Calculated properties

When one indium atom incorporated on the silicon sublattice of CoSi₂ at 3.8 Å below the Co/Si-terminated (110) face is calculated with rev-vdW-DF2 (remark: this method missed its lab check on pure metals), the energy change on replacing one silicon atom with indium drawn from gaseous InH₃ less 3/2 H₂, the removed atom going to solid silicon is -0.21 eV.
When B in place of one Ni atom 2.0 Å below the ferromagnetic Ni(111) surface is calculated with r2SCAN+rVV10 on rescaled rev-vdW-DF2 geometries (remark: the same calculation in rev-vdW-DF2 missed its lab check on pure metals), the E_sub (B from BH₃(g) − 3/2 H₂(g), Ni to FM bulk Ni) is -0.27 eV and the segregation energy relative to the equivalent site 4.0 Å below the surface (negative if this site is favored) is -0.03 eV.
When Sc in place of one Si atom 3.5 Å below the Ni-terminated δ-Ni2Si(100) surface (axes b < a < c) is calculated with r2SCAN+rVV10 on rescaled rev-vdW-DF2 geometries (remark: the same calculation in rev-vdW-DF2 missed its lab check on pure metals; the clean slab may be magnetic), the Sc_Si defect formation energy with chemical potentials from solid Sc and solid Si is 1.07 eV.
When Ti on W's site in amorphous Ni55W45 (mean over sites) is calculated with PBEsol on r2SCAN geometries (remark: not checked against measurements; a learned potential made the glass; only 1 site gave a value), the E_f of the substitutional defect relative to bulk Ti and bulk W is -0.76 eV.
When Ga substituted for one N atom in the top plane of the N-terminated ε-TaN(101̄1) surface (Ga moves off-site on relaxation) is calculated with BEEF-vdW on rescaled rev-vdW-DF2 geometries (remark: the same calculation in rev-vdW-DF2 missed its lab check on pure metals; metastable, as the impurity lies lower away from the site), the N→Ga substitution energy, Ga from gaseous GaH₃ minus 3/2 H₂, N to gaseous NH₃ minus 3/2 H₂ is 0.25 eV and the segregation energy relative to the equivalent site 4.8 Å below the surface (negative if this site is favored) is -5.37 eV.
We ran r2SCAN+rVV10 on rescaled rev-vdW-DF2 geometries on Rh in place of one Si atom 3.1 Å below the Si-terminated PtSi(011) surface (axes b < a < c) (remark: the same calculation in rev-vdW-DF2 missed its lab check on pure metals) and found that its Rh_Si defect formation energy with chemical potentials from solid Rh and solid Si is 1.47 eV and its segregation energy relative to the equivalent site 5.1 Å below the surface (negative if this site is favored) is -0.20 eV.
When one niobium atom incorporated on the titanium sublattice of TiSi at 0.4 Å below the Si/Ti-terminated (210) face (unit-cell axes b < c < a) is calculated with BEEF-vdW on rescaled rev-vdW-DF2 geometries (remark: the same calculation in rev-vdW-DF2 missed its lab check on pure metals), the Nb_Ti defect formation energy with chemical potentials from solid Nb and solid Ti is 0.36 eV and the segregation energy relative to the equivalent site 5.1 Å below the surface (negative if this site is favored) is 0.16 eV.
We ran r2SCAN+rVV10 on rescaled rev-vdW-DF2 geometries on C49-TiSi₂(021), Si-terminated, with one top-plane Si replaced by Ag (a < c < b setting) (remark: the same calculation in rev-vdW-DF2 missed its lab check on pure metals; the real surface would probably be partly covered by its own adatoms) and found that its Ag_Si defect formation energy with chemical potentials from solid Ag and solid Si is 0.58 eV and its segregation energy relative to the equivalent site 5.4 Å below the surface (negative if this site is favored) is -1.16 eV.
We ran r2SCAN+rVV10 on rescaled rev-vdW-DF2 geometries on Sc in place of one Si atom 2.1 Å below the Ru/Si-terminated CsCl-type RuSi(110) surface (remark: the same calculation in rev-vdW-DF2 missed its lab check on pure metals) and found that its Sc_Si defect formation energy with chemical potentials from solid Sc and solid Si is -0.71 eV and its segregation energy relative to the equivalent site 4.2 Å below the surface (negative if this site is favored) is 0.08 eV.
When Pd in place of one Nb atom 4.1 Å below the Si-terminated NbSi2(10-12) surface is calculated with rev-vdW-DF2 (remark: this method missed its lab check on pure metals), the Pd_Nb defect formation energy with chemical potentials from solid Pd and solid Nb is 1.73 eV.
We ran PBEsol on r2SCAN geometries on Be on W's site in amorphous W2C (mean over sites) (remark: not checked against measurements; a learned potential made the glass) and found that its E_f of the substitutional defect relative to bulk Be and bulk W is 0.24 eV.
When one substitutional indium atom on the molybdenum sublattice 0.1 Å beneath the Mo/Si-terminated (110) facet of tetragonal-phase MoSi₂ (In moves off-site on relaxation) is calculated with rev-vdW-DF2 (remark: this method missed its lab check on pure metals), the energy change on replacing one molybdenum atom with indium drawn from gaseous InH₃ less 3/2 H₂, the removed atom going to solid molybdenum is -0.81 eV and the segregation energy relative to the equivalent site 4.6 Å below the surface (negative if this site is favored) is -3.65 eV.
When the Nb_Ru defect 4.4 Å below the Ru(101̄1) surface is calculated with rev-vdW-DF2 (remark: this method missed its lab check on pure metals), the Nb_Ru defect formation energy with chemical potentials from solid Nb and solid Ru is -0.60 eV.
We ran r2SCAN on K on Ti's site in amorphous TiB2 (mean over sites) (remark: not checked against measurements; a learned potential made the glass) and found that its E_f of the substitutional defect relative to bulk K and bulk Ti is 6.33 eV.
When Ir placed in a single Ti vacancy 1.3 Å below the γ-TiAl(110) surface with Al termination ((hkl) based on the 4-atom cell) is calculated with RPBE on rescaled rev-vdW-DF2 geometries (remark: the same calculation in rev-vdW-DF2 missed its lab check on pure metals), the Ir_Ti defect formation energy with chemical potentials from solid Ir and solid Ti is -1.04 eV and the segregation energy relative to the equivalent site 4.2 Å below the surface (negative if this site is favored) is -0.52 eV.
When Ir in place of one Ta atom 4.2 Å below the Si-terminated TaSi2(10-12) surface is calculated with RPBE on rescaled rev-vdW-DF2 geometries (remark: the same calculation in rev-vdW-DF2 missed its lab check on pure metals), the Ir_Ta defect formation energy with chemical potentials from solid Ir and solid Ta is 1.04 eV.
We ran RPBE on rescaled rev-vdW-DF2 geometries on one bromine atom incorporated on the ruthenium sublattice of RuAl at 2.1 Å below the Al/Ru-terminated (110) face (remark: the same calculation in rev-vdW-DF2 missed its lab check on pure metals) and found that its substitution energy ΔE_sub (Br source: HBr gas minus 0.5 H₂, Ru sink: solid Ru) is 3.70 eV and its segregation energy relative to the equivalent site 4.2 Å below the surface (negative if this site is favored) is -0.34 eV.
When Hf at an Ru site in a-Ru₄₆W₂₈N₂₆ (site-averaged) is calculated with RPBE on r2SCAN geometries (remark: not checked against measurements; a learned potential made the glass; the glass settled further at some sites; only 2 sites gave a value), the E_f of the substitutional defect relative to bulk Hf and bulk Ru is -1.60 eV.
We ran rev-vdW-DF2 on the Sc_Zr defect 4.3 Å beneath the Si-terminated (021) surface of ZrSi₂ (cell axes ordered c < a < b) (remark: this method missed its lab check on pure metals) and found that its Sc_Zr defect formation energy with chemical potentials from solid Sc and solid Zr is 0.39 eV and its segregation energy relative to the equivalent site 4.6 Å below the surface (negative if this site is favored) is 0.05 eV.
When Pt at an W site in a-WSi₂ (site-averaged) is calculated with RPBE on r2SCAN geometries (remark: not checked against measurements; a learned potential made the glass), the E_f of the substitutional defect relative to bulk Pt and bulk W is -0.38 eV.
We ran rev-vdW-DF2 on substitutional Ni replacing one N atom at a depth of 4.3 Å beneath the TiN(100) surface (remark: this method missed its lab check on pure metals) and found that its substitution energy (Ni taken from ferromagnetic solid Ni, N returned to gaseous NH3 minus 3/2 H2) is 4.55 eV.
When H-doped stepped Mo(321) (one dopant atom on the Mo site 0.7 Å below the surface) (including vacancy formation, with H sitting at the side of the vacancy) is calculated with RPBE on rescaled rev-vdW-DF2 geometries (remark: the same calculation in rev-vdW-DF2 missed its lab check on pure metals; metastable, as the impurity lies lower away from the site), the substitution energy E_sub, H on Mo site, μ_H = ½ μ(H₂, gas), μ_Mo = μ(bulk Mo) is 0.86 eV and the segregation energy relative to the equivalent site 4.0 Å below the surface (negative if this site is favored) is -1.67 eV.
When Li at an W site in a-W₂C (site-averaged) is calculated with r2SCAN (remark: not checked against measurements; a learned potential made the glass), the E_f of the substitutional defect relative to bulk Li and bulk W is -0.32 eV.
When Ni/Si-terminated NiSi(010) with one Si atom in the outermost plane replaced by Mg (lattice parameters b < a < c) is calculated with r2SCAN+rVV10 on rescaled rev-vdW-DF2 geometries (remark: the same calculation in rev-vdW-DF2 missed its lab check on pure metals), the Mg_Si defect formation energy with chemical potentials from solid Mg and solid Si is -0.33 eV and the segregation energy relative to the equivalent site 5.0 Å below the surface (negative if this site is favored) is -1.17 eV.